DFT results

cubic silver [Fm-3m], Ag-site Ir at the (111) ISF / r²SCAN (VASP) / relaxation volume (far from the fault): -4.8 Å³
amorphous InGaZnO<sub>4</sub> cooled from the melt at 3 K/ps, Zn atom (with a share of the trapped electrons; neighbours O at 1.97, 2.03 and 2.18 Å; nearest metal Ga at 2.44 Å; 1.89 Å from the defect) at an O vacancy holding one H (charge -1; as H on metal; the missing O was bonded to 1 In, 1 Ga and 2 Zn; nearest metals Ga at 1.7 Å, Zn at 1.9 Å, In at 2.4 Å, Zn at 2.5 Å and Ga at 3.5 Å) / r²SCAN ΔSCF (remark: not checked against measurements; a learned potential made the glass; it may ionize in a larger cell; metals trap two of the electrons, and in HSE06 such forms are almost never as stable as charge +1; without the cell's charged background, about 0.2 eV higher per unit of positive charge) / core-level Zn 2p binding-energy shift (relative to its element's mean in the defect-free film): -0.42 eV
reaction Ru(tmm)(CO)3(g) + 4 SiH2I2(g) → RuSi(s) + SiI4(g) + 2 C2H4(g) + 2 SiI2(g) + 3 CO(g) + 3 H2(g), tmm: trimethylenemethane / r²SCAN+rVV10//rev-vdW-DF2 (remark: this method missed its lab check, putting depositions too far uphill) / electronic reaction energy: 4.63 eV / reaction free energy with each gas at 1 bar (200 °C): 0.46 eV / reaction free energy with each gas at 1 bar (300 °C): -0.35 eV / reaction free energy with each gas at 1 bar (400 °C): -1.16 eV
AgAuZn2 [Fm-3m], r2SCAN structure / r²SCAN + Boltzmann transport with a constant mean free path (remark: this method missed its lab check) / ordinary weak-field Hall coefficient at 295 K (negative if electron-like): 0.517 ×10⁻¹⁰ m³/C
a-InGaZnO (In:Ga:Zn = 3:1:2), In atom (bonded to 5 O at 2.04 to 2.26 Å), defect-free, quenched sample 4 / DFT-r2SCAN (remark: such values missed their lab check, which had only other elements; a learned potential made the glass; the sign means little, as η is near 1) / quadrupole coupling C_Q of ¹¹⁵In: 227 MHz / field-gradient asymmetry η: 0.95
the reaction AlHCl2* → AlCl2* + H* on Al/Ni-terminated NiAl(110) / r²SCAN+rVV10//rev-vdW-DF2 (remark: the same calculation in rev-vdW-DF2 missed its lab check) / activation barrier from the adsorbed reactant: 0.06 eV / energy of the transition state relative to the gas-phase reactant: -2.19 eV
the gas-phase dissociative ionization e⁻ + tBuSH → CH3C(CH2)(CH3)SH⁺ (rearranged) + H + 2 e⁻, parent molecule: tert-butanethiol / r²SCAN-D4//ωB97X-D3(BJ) (remark: not checked against measurements) / thermochemical threshold energy at 0 K: 10.29 eV
Si(100)-(2×1), with one H on each dimer atom, etch step (*Si)2(*SiH)GeF + HF(g) + H2O(g) → (*Si)(*SiH)GeF2 + *SiH + H2O(g) (HF breaking the Ge-Si back bond, with H2O as the proton's relay; Ge in place of the reacting Si atom), 1.18 nm² cell / r²SCAN+rVV10 (remark: this method missed its lab check on barriers) / activation barrier (from the adsorbed state): 1.81 eV / transition-state energy (relative to the separated reactants): 0.75 eV / reverse barrier (from the adsorbed products): 1.29 eV
BaAl2Si2 [Pnma], r2SCAN structure, axes b < a < c / r²SCAN + Boltzmann transport with a constant mean free path (remark: this method missed its lab check; its Fermi surface is small, so slight doping could change this greatly; the mean Hall coefficient's sign depends on the scattering that is assumed; the bands' parts of the mean Hall coefficient nearly cancel, so unequal scattering could change even its sign; so anisotropic that a polycrystal's value can lie far from the mean) / ordinary weak-field Hall coefficient at 295 K (negative if electron-like) (field along a): 110 ×10⁻¹⁰ m³/C / ordinary weak-field Hall coefficient at 295 K (negative if electron-like) (field along b): 30.7 ×10⁻¹⁰ m³/C / ordinary weak-field Hall coefficient at 295 K (negative if electron-like) (field along c): -42.0 ×10⁻¹⁰ m³/C / ordinary weak-field Hall coefficient at 295 K (negative if electron-like) (averaged over directions): 32.8 ×10⁻¹⁰ m³/C
amorphous In-Ga oxide (In:Ga = 1:1), O atom (bonded to 3 Ga at 1.80 to 1.99 Å), defect-free, quenched sample 1 / r²SCAN with semicore states (remark: such values missed their lab check; a learned potential made the glass) / quadrupole coupling C_Q of ¹⁷O: 5.19 MHz
H-adsorbed TiN(100) (θ = 22.4 H/nm², initially adsorbate-free surface), 0.71 nm² cell / r²SCAN+rVV10 (remark: a rebuilt layer, which a real surface needn't reach) / work function: 2.48 eV / change in work function from the unmodified surface: -0.32 eV
wurtzite beryllium oxide, H<sub>i</sub>, charge -1, no free-carrier scattering, 1e20 defects/cm³, averaged over directions / r²SCAN + T-matrix and Boltzmann transport (remark: this method missed its lab check on dopants that give free carriers; the defect's scattering is probably a little low) / reduction of the lattice thermal conductivity at 300 K: 46 % / added thermal resistivity at 300 K: 2.4 m K/kW
uncovered (100) face of Si<sub>0.5</sub>Ge<sub>0.5</sub>, reconstructed into asymmetric dimers with primitive (2×2) periodicity, C atom (bonded to H and 2 C) of intact adsorbed hexafluoroacetylacetone (enol), coverage 0.82 per nm² / HSE06 ΔSCF on r²SCAN+rVV10 geometries (remark: not checked against measurements; one random arrangement of the alloy; less sure, as electrons probably drifted into a level that the hole pulls down) / core-level C 1s binding-energy shift (relative to C bonded to H and 2 C in gaseous Hhfac): -2.22 eV
polar o-HfO<sub>2</sub> with 9.38% of the cations replaced by Ca and 4.69% of the O sites left vacant as compensation, stress-free, one quasi-random Hf29Ca3O61 cell / DFT-PBEsol (remark: not checked against measurements; the polar phase is strongly distorted; a more distorted form of the stress-free polar phase is lower) / Hill bulk modulus: 193 GPa / Hill shear modulus: 80 GPa
ion-pair production in the gas phase (e + SnI<sub>4</sub> → SnI<sub>3</sub>⁺ + I⁻ + e) / PBE0-D3(BJ)//ωB97X-D3(BJ) (remark: not checked against measurements) / thermochemical threshold energy at 0 K: 7.00 eV
Mo2N (fcc metal with ordered N in half of its octahedral holes)(001) / hcp Ru(0001) junction, listed from the bottom up, matched at 6:17 surface cells, strained by up to 1.8%, each crystal's close-packed rows turned from the last one's by 4° / DFT-PBEsol (remark: the same calculation in r2SCAN missed its lab check; an idealized interface) / work of adhesion (between the lower Mo2N and the upper Ru): 3.83 J/m²
oxygen vacancy (V_O) in amorphous indium gallium oxide with In:Ga = 1:5, mean over samples, Fermi level at the conduction band minimum, against ½O2 / DFT-HSE06 (remark: a learned potential made the glass; not checked against measurements) / lowest formation energy plus long-range migration barrier (charge +2): 4.41 eV
amorphous HfO<sub>2</sub> with 6.7 OH groups/nm², Cl atom (in Cl3Hf; bonded to Hf; one of 2 alike) of the adsorbed product of the step O-H* + HfCl4 → O-HfCl3* + HCl, coverage 0.84 per nm² / PBEsol ΔSCF on r²SCAN+rVV10 geometries (remark: its lab check passed, but had no case like this; one small patch, and a learned potential made the glass; the product may have lower forms) / core-level Cl 2p3/2 binding energy (from the vacuum level of the adsorbate-free surface, calibrated to one measured line): 203.14 eV
isolated slab with 12 metal-atom layers built from bulk non-polar Pbcn Hf<sub>0.5</sub>Zr<sub>0.5</sub>O<sub>2</sub> in the (101) orientation, indexed on a 4.9 × 5.7 × 5.2 Å cell, Hf and Zr in alternate planes, bare / r²SCAN+rVV10 (remark: not checked against measurements) / effective coordination number in cation layer 7 (counted from the face with the higher vacuum level): 5.8 / effective coordination number in cation layer 8 (counted from the face with the higher vacuum level): 5.8 / effective coordination number in cation layer 9 (counted from the face with the higher vacuum level): 5.8 / effective coordination number in cation layer 10 (counted from the face with the higher vacuum level): 5.7 / effective coordination number in cation layer 11 (counted from the face with the higher vacuum level): 5.4 / effective coordination number in cation layer 12 (counted from the face with the higher vacuum level): 5.1
beta-silicon nitride [P6<sub>3</sub>/m], O<sub>i</sub>–Al<sub>Si</sub>, charge 0, spin 1/2, about C1 symmetry, nucleus: N with 2 Si at 1.73 to 1.74 Å and 1 Al at 1.84 Å, 2.33 Å from the atom with the most spin / r²SCAN on HSE06 geometries / quadrupole coupling eQVzz/h of ¹⁴N: -1.59 MHz / net spin on the atom (in its Voronoi cell): 0.376 electrons
the gas-phase dissociative ionization e⁻ + InMe2(acac) → InMe(acac) + CH3⁺ + 2 e⁻, acac: acetylacetonato / PBE0-D3(BJ)//ωB97X-D3(BJ) (remark: not checked against measurements) / thermochemical threshold energy at 0 K: 12.71 eV
W(110) (clean surface), bis(cyclopentadienyl)dihydridomolybdenum adsorbed on a full inhibitor layer of bis(dimethylamino)dimethylsilane (bound by SiMe2(NMe2)2 → SiC4H12N* + C2H6N*; 1.3 per nm²), 1.48 nm² cell / optB88-vdW//r²SCAN+rVV10 (remark: not checked against measurements) / molecular adsorption energy (negative if bound): -0.82 eV
the reaction IrCp(CO)* → Ir(CO)* + (Cp)* on Si-terminated IrSi(011) (axes b < a < c) / rev-vdW-DF2 / Ir-C distance in the transition state (breaking bond): 2.47 Å / magnitude of the transition state's imaginary frequency (rigid slab): 94 cm-1 / net Bader charge on the adsorbate in the transition state: -1.35 e / zero-point correction to the forward barrier: -0.06 eV
adlayer of TaCp on Al-terminated Al3Ta(110), 1.4 nm² cell / RPBE//rev-vdW-DF2 (remark: not checked against measurements) / mean formation energy per adsorbate (0.7 per nm², against Ta(s), CH4(g) and H2(g)): 6.01 eV / mean formation energy per adsorbate (1.4 per nm², against Ta(s), CH4(g) and H2(g)): 5.82 eV / mean formation energy per adsorbate (2.9 per nm², against Ta(s), CH4(g) and H2(g)): 6.02 eV / mean formation energy per adsorbate (4.3 per nm², against Ta(s), CH4(g) and H2(g)): 6.75 eV